{"formula": "CsLiZnSe2 (cesium lithium zinc selenide)", "sg": "I-4m2, #119", "xc": "WC", "me* [m₀]": 0.19}